First-principles data

Compound & System & Functional & Remark & Lattice constant along the metal-oxygen chain axis [Å] & Lattice constant along the halogen-bridged axis [Å] & Distance between the top and bottom atomic planes [angstrom] & Metal dimerization (long minus short metal-metal distance across the halogen bridges) [Å] & in-plane 2D electric polarization [pC/m] & Z_eff per metal atom over its polar displacement [e] \\
\hline
single NbOCl₂ sheet adopting the NbOI₂ crystal structure & relaxed from an initially polar configuration at a biaxial strain of +2% & PBEsol & not checked against measurements & 3.946 & 6.783 & 3.83 & 0.848 & 198 & 9.3 \\